Task: estimate the B2GP-PLYP-D3(BJ)//ωB97X-D3(BJ) result for the gas-phase dissociative ionization e⁻ + GeCl2(NCMe) → GeCl(NCMe) + Cl⁺ + 2 e⁻ (NCMe: acetonitrile) (remark: not checked against measurements).
Answer: 0 K thermochemical limit for the reaction 16.89 eV

Task: estimate the r²SCAN-D4//ωB97X-D3(BJ) result for the appearance of H⁺ from gaseous GaHI under electron impact (co-products: GaI + 2 e⁻) (remark: not checked against measurements).
Answer: 0 K thermochemical limit for the reaction 14.82 eV

Q: What does B2GP-PLYP-D3(BJ)//ωB97X-D3(BJ) give for the gas-phase dissociative electron attachment e⁻ + ZnMe2(PMe3) → ZnMe(PMe3) + CH3⁻ (remark: not checked against measurements)?
A: The 0 K thermochemical limit for the reaction is 3.12 eV.

Task: estimate the B2GP-PLYP-D3(BJ)//ωB97X-D3(BJ) result for the gas-phase ion-pair formation e⁻ + ReMe4 → ReMe3⁺ + CH3⁻ + e⁻ (remark: not checked against measurements).
Answer: 0 K thermochemical limit for the reaction 9.26 eV

Q: What does r²SCAN-D4//ωB97X-D3(BJ) give for dissociative electron attachment to gas-phase SeO2F yielding O⁻ and SeOF (remark: not checked against measurements)?
A: The 0 K thermochemical limit for the reaction is 1.23 eV.

Task: estimate the B2GP-PLYP-D3(BJ)//ωB97X-D3(BJ) result for the electron-induced dipolar dissociation of gaseous InFCl2 into Cl⁻ and InFCl⁺ (remark: not checked against measurements).
Answer: 0 K thermochemical limit for the reaction 8.60 eV

Q: What does B2GP-PLYP-D3(BJ)//ωB97X-D3(BJ) give for the gas-phase dissociative ionization e⁻ + Fe(CO)4(CNMe) → Fe(CO)3(CNMe)⁺ + CO + 2 e⁻ (CNMe: methyl isocyanide) (remark: this method's mean absolute error is over its lab check's limit; the double hybrid and the other functionals disagree; a ground state's spin is unsure)?
A: The 0 K thermochemical limit for the reaction is 9.98 eV.

Task: estimate the B2GP-PLYP-D3(BJ)//ωB97X-D3(BJ) result for the gas-phase dissociative electron attachment e⁻ + AlMeCl2 → AlMeCl⁻ + Cl (remark: not checked against measurements).
Answer: 0 K thermochemical limit for the reaction 3.61 eV